According to transition-state theory on rev-vdW-DF2//r2SCAN+rVV10 (no better than guessing on published processes), the initial uptake of (2,4-dimethylpentadienyl)(ethylcyclopentadienyl)ruthenium after the inhibitor acetylacetone (enol) (100 Pa; a full layer wherever it stays) on bare Ru(0001) versus methylated amorphous SiO2 (a model of SiOCH), with 2.8 Si-CH3 and 1.4 OH per nm² (precursor at 10 Pa) (remark: this method missed its lab check on sticking probabilities; first steps on ideal surfaces, not a film's selectivity; one patch of a glass that a learned potential made; the limits are for a further step that takes 1 s or no time; the slab may have a lower form; this approach missed its lab check on selectivity; uptake on Ru(0001) may be too high; uptake on SiOCH may be too low) has a lower bound on the uptake rate on Ru(0001) relative to that on SiOCH at 150 °C, as log10 of -1.1 and an upper bound of log_10(r_Ru(0001)/r_SiOCH), r = uptake rate, at 150 °C of 0.3.